Calculated properties

Sc3S2N [Immm]
functional: GGA-PBEsol
cell volume per atom: 15 Å³ per atom

orthorhombic ordered Sn0.5Ge0.5Se [Pmc21], isolated sheet, 3L
functional: rev-vdW-DF2
theoretical smallest direct gap: 0.611 eV